clean Si(100)-p(2×2) surface with asymmetric dimers, surface Si atom (bonded to 4 Si, and to Al of the adsorbate; 1.7 Å below the adsorbate-free surface's top heavy atom) beside intact adsorbed AlHMe2, at a coverage of 0.85/nm² by HSE06 ΔSCF on r²SCAN+rVV10 geometries (remark: its lab check passed, but had no case like this; at best metastable, as a reacted form is lower) → binding energy Eb of the silicon 2p3/2 level with respect to the vacuum level of the surface without adsorbates (calibrated to one measured line) 104.70 eV, Si 2p3/2 core-level shift with respect to the substrate line 0.40 eV
am-SiO₂ with a surface concentration of 4.1 Si-CH₃ moieties per nm², surface Si atom (bonded to 3 O and C; 1.6 Å below the surface's top heavy atom; one of 4 alike) by HSE06 ΔSCF on r²SCAN+rVV10 geometries (remark: its lab check passed, but had no case like this; one small patch, and a learned potential made the glass) → Si 2p3/2 CEBE (vs. vacuum, calibrated to one measured line) 107.46 eV, Si 2p3/2 core-level shift with respect to the substrate line -0.65 eV
bare (010) surface of NiSi (space group Pnma, b < a and b < c), surface Si atom (bonded to 4 Ni and Si, and to Cl of the adsorbate; 0.1 Å above the adsorbate-free surface's top heavy atom) beside reacted GaCl3 (split into Cl2Ga (on Ni and Si) and Cl (on Si)), at a coverage of 0.89/nm² by r²SCAN ΔSCF on r²SCAN+rVV10 geometries (remark: its lab check passed, but had no case like this; the thin slab distorts; the surface is metastable, as it has a lower form; other products may be lower) → silicon 2p3/2 electron binding energy below the Fermi level after calibration against a single experimental peak 99.77 eV, Si 2p3/2 core-level shift with respect to the substrate line 0.21 eV, Si 2p3/2 CLS in the initial-state approximation, relative to the substrate peak 0.11 eV, core-hole screening contribution to the Si 2p3/2 BE shift relative to the substrate signal 0.10 eV